Computed values

At the scalar-relativistic CCSD(T) level, an isolated Si⁰–Nb⁰ atom pair (b = 0 trajectory on the lowest electronic state found, as a function of relative translational energy) (remark: not checked against measurements) shows an internuclear separation at closest approach for E = 1 eV of 1.745 angstrom, an internuclear separation at closest approach for E = 3 eV of 1.666 angstrom, an internuclear separation at closest approach for E = 10 eV of 1.506 angstrom, an internuclear separation at closest approach for E = 30 eV of 1.279 angstrom, an internuclear separation at closest approach for E = 100 eV of 1.016 angstrom and an internuclear separation at closest approach for E = 300 eV of 0.758 angstrom.

At the scalar-relativistic ωB97M-V level, an isolated Mg⁰–Zn⁰ atom pair (b = 0 trajectory on the lowest electronic state found, as a function of relative translational energy) (remark: not checked against measurements) shows an internuclear separation at closest approach for E = 1000 eV of 0.446 angstrom and an internuclear separation at closest approach for E = 3000 eV of 0.2946 angstrom.

According to scalar-relativistic MP2, an isolated He⁰–Tc⁰ atom pair (b = 0 trajectory on the lowest electronic state found, as a function of relative translational energy) (remark: not checked against measurements) has an internuclear separation at closest approach for E = 1000 eV of 0.2653 angstrom and an internuclear separation at closest approach for E = 3000 eV of 0.1491 angstrom.

According to scalar-relativistic PBE0, an isolated Rb⁰–Ru⁰ atom pair (b = 0 trajectory on the lowest electronic state found, as a function of relative translational energy) (remark: not checked against measurements) has an internuclear separation at closest approach for E = 1 eV of 2.057 angstrom, an internuclear separation at closest approach for E = 3 eV of 1.858 angstrom, an internuclear separation at closest approach for E = 10 eV of 1.636 angstrom, an internuclear separation at closest approach for E = 30 eV of 1.409 angstrom, an internuclear separation at closest approach for E = 100 eV of 1.139 angstrom and an internuclear separation at closest approach for E = 300 eV of 0.905 angstrom.

At the scalar-relativistic Hartree-Fock level, an isolated pair of neutral Ne and Xe atoms (lowest electronic state found, head-on collision, by centre-of-mass energy) (remark: the same calculation in r2SCAN missed its lab check on noble gases' repulsion below 80 eV) shows an internuclear separation at closest approach for E = 1000 eV of 0.509 angstrom and an internuclear separation at closest approach for E = 3000 eV of 0.3382 angstrom.

At the scalar-relativistic Hartree-Fock level, an isolated As⁰–Pt⁰ atom pair (b = 0 trajectory on the lowest electronic state found, as a function of relative translational energy) (remark: not checked against measurements; lacks spin-orbit coupling, which matters here) shows an internuclear separation at closest approach for E = 1 eV of 1.936 angstrom, an internuclear separation at closest approach for E = 3 eV of 1.811 angstrom, an internuclear separation at closest approach for E = 10 eV of 1.618 angstrom, an internuclear separation at closest approach for E = 30 eV of 1.408 angstrom and an internuclear separation at closest approach for E = 100 eV of 1.155 angstrom.

According to scalar-relativistic Hartree-Fock, an isolated Te⁰–La⁰ atom pair (b = 0 trajectory on the lowest electronic state found, as a function of relative translational energy) (remark: not checked against measurements) has an internuclear separation at closest approach for E = 1000 eV of 0.751 angstrom and an internuclear separation at closest approach for E = 3000 eV of 0.538 angstrom.

At the scalar-relativistic PBE0 level, an isolated As⁰–Sr⁰ atom pair (b = 0 trajectory on the lowest electronic state found, as a function of relative translational energy) (remark: not checked against measurements) shows an internuclear separation at closest approach for E = 1 eV of 2.104 angstrom, an internuclear separation at closest approach for E = 3 eV of 1.952 angstrom, an internuclear separation at closest approach for E = 10 eV of 1.698 angstrom, an internuclear separation at closest approach for E = 30 eV of 1.419 angstrom, an internuclear separation at closest approach for E = 100 eV of 1.117 angstrom and an internuclear separation at closest approach for E = 300 eV of 0.849 angstrom.

At the scalar-relativistic r2SCAN level, an isolated Si⁰–Ar⁰ atom pair (b = 0 trajectory on the lowest electronic state found, as a function of relative translational energy) (remark: not checked against measurements) shows an internuclear separation at closest approach for E = 1000 eV of 0.4273 angstrom and an internuclear separation at closest approach for E = 3000 eV of 0.262 angstrom.

At the scalar-relativistic LDA level, an isolated Cr⁰–Hf⁰ atom pair (b = 0 trajectory on the lowest electronic state found, as a function of relative translational energy) (remark: not checked against measurements; lacks spin-orbit coupling, which matters here) shows an internuclear separation at closest approach for E = 1 eV of 1.584 angstrom, an internuclear separation at closest approach for E = 3 eV of 1.526 angstrom, an internuclear separation at closest approach for E = 10 eV of 1.402 angstrom, an internuclear separation at closest approach for E = 30 eV of 1.240 angstrom and an internuclear separation at closest approach for E = 100 eV of 1.027 angstrom.

At the scalar-relativistic Hartree-Fock level, an isolated Ga⁰–Tl⁰ atom pair (b = 0 trajectory on the lowest electronic state found, as a function of relative translational energy) (remark: not checked against measurements; lacks spin-orbit coupling, which matters here) shows an internuclear separation at closest approach for E = 1 eV of 2.185 angstrom, an internuclear separation at closest approach for E = 3 eV of 1.980 angstrom, an internuclear separation at closest approach for E = 10 eV of 1.707 angstrom, an internuclear separation at closest approach for E = 30 eV of 1.444 angstrom and an internuclear separation at closest approach for E = 100 eV of 1.167 angstrom.

According to scalar-relativistic Hartree-Fock, an isolated Co⁰–Pd⁰ atom pair (b = 0 trajectory on the lowest electronic state found, as a function of relative translational energy) (remark: not checked against measurements) has an internuclear separation at closest approach for E = 3 eV of 1.834 angstrom, an internuclear separation at closest approach for E = 10 eV of 1.595 angstrom, an internuclear separation at closest approach for E = 30 eV of 1.335 angstrom, an internuclear separation at closest approach for E = 100 eV of 1.049 angstrom, an internuclear separation at closest approach for E = 300 eV of 0.815 angstrom and an internuclear separation at closest approach for E = 1000 eV of 0.605 angstrom.

At the scalar-relativistic r2SCAN level, an isolated pair of neutral Sc and Co atoms (lowest electronic state found, head-on collision, by centre-of-mass energy) (remark: not checked against measurements; r2SCAN's free Co atom has a configuration that isn't the lowest in CCSD(T)) shows an internuclear separation at closest approach for E = 1 eV of 1.409 angstrom, an internuclear separation at closest approach for E = 3 eV of 1.357 angstrom, an internuclear separation at closest approach for E = 10 eV of 1.247 angstrom, an internuclear separation at closest approach for E = 30 eV of 1.094 angstrom and an internuclear separation at closest approach for E = 100 eV of 0.883 angstrom.

At the scalar-relativistic r2SCAN level, an isolated B⁰–K⁰ atom pair (b = 0 trajectory on the lowest electronic state found, as a function of relative translational energy) (remark: not checked against measurements) shows an internuclear separation at closest approach for E = 1000 eV of 0.2992 angstrom and an internuclear separation at closest approach for E = 3000 eV of 0.1717 angstrom.

According to scalar-relativistic Hartree-Fock, an isolated V⁰–Rb⁰ atom pair (b = 0 trajectory on the lowest electronic state found, as a function of relative translational energy) (remark: not checked against measurements) has an internuclear separation at closest approach for E = 3000 eV of 0.3901 angstrom.

According to scalar-relativistic MP2, an isolated K⁰–W⁰ atom pair (b = 0 trajectory on the lowest electronic state found, as a function of relative translational energy) (remark: not checked against measurements) has an internuclear separation at closest approach for E = 300 eV of 0.840 angstrom and an internuclear separation at closest approach for E = 1000 eV of 0.605 angstrom.

According to scalar-relativistic r2SCAN, an isolated Ne⁰–Au⁰ atom pair (b = 0 trajectory on the lowest electronic state found, as a function of relative translational energy) (remark: not checked against measurements) has an internuclear separation at closest approach for E = 1000 eV of 0.529 angstrom and an internuclear separation at closest approach for E = 3000 eV of 0.3612 angstrom.

According to scalar-relativistic r2SCAN, an isolated pair of neutral B and Cr atoms (lowest electronic state found, head-on collision, by centre-of-mass energy) (remark: not checked against measurements) has an internuclear separation at closest approach for E = 1000 eV of 0.310 angstrom and an internuclear separation at closest approach for E = 3000 eV of 0.1877 angstrom.

According to scalar-relativistic r2SCAN, an isolated Co⁰–Au⁰ atom pair (b = 0 trajectory on the lowest electronic state found, as a function of relative translational energy) (remark: not checked against measurements; r2SCAN's free Co atom has a configuration that isn't the lowest in CCSD(T)) has an internuclear separation at closest approach for E = 1 eV of 1.827 angstrom, an internuclear separation at closest approach for E = 3 eV of 1.742 angstrom, an internuclear separation at closest approach for E = 10 eV of 1.576 angstrom, an internuclear separation at closest approach for E = 30 eV of 1.361 angstrom and an internuclear separation at closest approach for E = 100 eV of 1.102 angstrom.

At the scalar-relativistic CCSD(T) level, an isolated Cl⁰–Zr⁰ atom pair (b = 0 trajectory on the lowest electronic state found, as a function of relative translational energy) (remark: not checked against measurements; less sure, as one determinant describes the pair poorly) shows an internuclear separation at closest approach for E = 1 eV of 1.738 angstrom and an internuclear separation at closest approach for E = 3 eV of 1.678 angstrom.

According to scalar-relativistic Hartree-Fock, an isolated Ga⁰–Os⁰ atom pair (b = 0 trajectory on the lowest electronic state found, as a function of relative translational energy) (remark: not checked against measurements; lacks spin-orbit coupling, which matters here) has an internuclear separation at closest approach for E = 1 eV of 2.040 angstrom, an internuclear separation at closest approach for E = 3 eV of 1.899 angstrom, an internuclear separation at closest approach for E = 10 eV of 1.656 angstrom, an internuclear separation at closest approach for E = 30 eV of 1.409 angstrom and an internuclear separation at closest approach for E = 100 eV of 1.127 angstrom.

According to scalar-relativistic r2SCAN, an isolated P⁰–Mo⁰ atom pair (b = 0 trajectory on the lowest electronic state found, as a function of relative translational energy) (remark: not checked against measurements) has an internuclear separation at closest approach for E = 1 eV of 1.684 angstrom, an internuclear separation at closest approach for E = 3 eV of 1.620 angstrom, an internuclear separation at closest approach for E = 10 eV of 1.477 angstrom, an internuclear separation at closest approach for E = 30 eV of 1.278 angstrom, an internuclear separation at closest approach for E = 100 eV of 1.017 angstrom and an internuclear separation at closest approach for E = 300 eV of 0.774 angstrom.

At the scalar-relativistic Hartree-Fock level, an isolated pair of neutral Ta and Tl atoms (lowest electronic state found, head-on collision, by centre-of-mass energy) (remark: not checked against measurements) shows an internuclear separation at closest approach for E = 300 eV of 1.025 angstrom, an internuclear separation at closest approach for E = 1000 eV of 0.780 angstrom and an internuclear separation at closest approach for E = 3000 eV of 0.588 angstrom.

At the scalar-relativistic Hartree-Fock level, an isolated As⁰–Zr⁰ atom pair (b = 0 trajectory on the lowest electronic state found, as a function of relative translational energy) (remark: not checked against measurements) shows an internuclear separation at closest approach for E = 1000 eV of 0.620 angstrom and an internuclear separation at closest approach for E = 3000 eV of 0.4402 angstrom.

At the scalar-relativistic PBE0 level, an isolated pair of neutral N and W atoms (lowest electronic state found, head-on collision, by centre-of-mass energy) (remark: not checked against measurements; lacks spin-orbit coupling, which matters here) shows an internuclear separation at closest approach for E = 1 eV of 1.300 angstrom, an internuclear separation at closest approach for E = 3 eV of 1.266 angstrom, an internuclear separation at closest approach for E = 10 eV of 1.180 angstrom, an internuclear separation at closest approach for E = 30 eV of 1.044 angstrom and an internuclear separation at closest approach for E = 100 eV of 0.850 angstrom.

According to scalar-relativistic MP2, an isolated C⁰–Hf⁰ atom pair (b = 0 trajectory on the lowest electronic state found, as a function of relative translational energy) (remark: not checked against measurements) has an internuclear separation at closest approach for E = 300 eV of 0.634 angstrom, an internuclear separation at closest approach for E = 1000 eV of 0.4348 angstrom and an internuclear separation at closest approach for E = 3000 eV of 0.2884 angstrom.

At the scalar-relativistic Hartree-Fock level, an isolated pair of neutral Cu and Ag atoms (lowest electronic state found, head-on collision, by centre-of-mass energy) (remark: not checked against measurements) shows an internuclear separation at closest approach for E = 1 eV of 2.031 angstrom, an internuclear separation at closest approach for E = 3 eV of 1.854 angstrom, an internuclear separation at closest approach for E = 10 eV of 1.609 angstrom, an internuclear separation at closest approach for E = 30 eV of 1.365 angstrom, an internuclear separation at closest approach for E = 100 eV of 1.088 angstrom and an internuclear separation at closest approach for E = 300 eV of 0.843 angstrom.

At the scalar-relativistic Hartree-Fock level, an isolated In⁰–Pt⁰ atom pair (b = 0 trajectory on the lowest electronic state found, as a function of relative translational energy) (remark: not checked against measurements; lacks spin-orbit coupling, which matters here) shows an internuclear separation at closest approach for E = 1 eV of 2.062 angstrom, an internuclear separation at closest approach for E = 3 eV of 1.973 angstrom, an internuclear separation at closest approach for E = 10 eV of 1.769 angstrom, an internuclear separation at closest approach for E = 30 eV of 1.543 angstrom, an internuclear separation at closest approach for E = 100 eV of 1.264 angstrom and an internuclear separation at closest approach for E = 300 eV of 1.006 angstrom.

According to scalar-relativistic ωB97M-V, an isolated Fe⁰–Mo⁰ atom pair (b = 0 trajectory on the lowest electronic state found, as a function of relative translational energy) (remark: not checked against measurements) has an internuclear separation at closest approach for E = 1 eV of 1.820 angstrom, an internuclear separation at closest approach for E = 3 eV of 1.583 angstrom, an internuclear separation at closest approach for E = 10 eV of 1.393 angstrom, an internuclear separation at closest approach for E = 30 eV of 1.215 angstrom, an internuclear separation at closest approach for E = 100 eV of 0.995 angstrom and an internuclear separation at closest approach for E = 300 eV of 0.795 angstrom.

According to scalar-relativistic LDA, an isolated Mg⁰–Sr⁰ atom pair (b = 0 trajectory on the lowest electronic state found, as a function of relative translational energy) (remark: not checked against measurements) has an internuclear separation at closest approach for E = 1 eV of 2.703 angstrom, an internuclear separation at closest approach for E = 3 eV of 2.249 angstrom, an internuclear separation at closest approach for E = 10 eV of 1.697 angstrom, an internuclear separation at closest approach for E = 30 eV of 1.340 angstrom, an internuclear separation at closest approach for E = 100 eV of 0.988 angstrom and an internuclear separation at closest approach for E = 300 eV of 0.715 angstrom.

According to scalar-relativistic ωB97M-V, an isolated pair of neutral Na and Si atoms (lowest electronic state found, head-on collision, by centre-of-mass energy) (remark: not checked against measurements) has an internuclear separation at closest approach for E = 1 eV of 1.915 angstrom, an internuclear separation at closest approach for E = 3 eV of 1.732 angstrom, an internuclear separation at closest approach for E = 10 eV of 1.389 angstrom, an internuclear separation at closest approach for E = 30 eV of 1.061 angstrom, an internuclear separation at closest approach for E = 100 eV of 0.789 angstrom and an internuclear separation at closest approach for E = 300 eV of 0.581 angstrom.

At the scalar-relativistic r2SCAN level, an isolated Fe⁰–Ta⁰ atom pair (b = 0 trajectory on the lowest electronic state found, as a function of relative translational energy) (remark: not checked against measurements) shows an internuclear separation at closest approach for E = 300 eV of 0.836 angstrom, an internuclear separation at closest approach for E = 1000 eV of 0.635 angstrom and an internuclear separation at closest approach for E = 3000 eV of 0.4605 angstrom.